1. AlCrVC (#186): DFT-r2SCAN magnetic moment 0.00 Bohr magnetons per atom
2. PbSrSiS4 (#11): r2SCAN+rVV10 electron DOS mass mde 0.79 m₀, effective conduction band density of states (300 K) 1.8e+19 cm^-3, energy difference between the first and second conduction bands 0.16 eV, hole effective mass mp* 1.6 m₀, hole density-of-states effective mass 4.1 m₀, 300 K effective density of valence-band states NV 2.1e+20 cm^-3